Calculated properties

Compound, Symmetry, System, Functional, "Near-Fermi-level density of states (DOS, window half-width ≈ 0.2 eV) [states/eV per atom]"
NiNb2Ge2(001) surface, C2/m, film thickness 8.2 Å, DFT (PBEsol), 0.560